* cubic SrHfO3 (Pm-3m): rev-vdW-DF2 bulk modulus 168 GPa
* tetragonal Fe2Pd (I4/mmm, No. 139): MACE-MPA-0 (machine-learned potential) bulk modulus 144 GPa
* cubic Mg2CuCd (Fm-3m, No. 225), at the lattice parameters of Mg2AuCd: PBEsol bulk modulus 51 GPa
* Mo3Ni (Pm-3m): PW91 bulk modulus 240 GPa
* rhombohedral GaBP2 (R3m, No. 160): MACE-MPA-0 (machine-learned potential) bulk modulus 95 GPa
* trigonal MgCdZnS3 (P3m1, No. 156): SevenNet-l3i5 (machine-learned potential) bulk modulus 58 GPa
* Zr2SnGeO8 (I-42m): MACE-MPA-0 (machine-learned potential) bulk modulus 205 GPa
* rhombohedral ordered Cd0.8Hg0.2Te (R3m, No. 160): PET-OMat-S (machine-learned potential) bulk modulus 34 GPa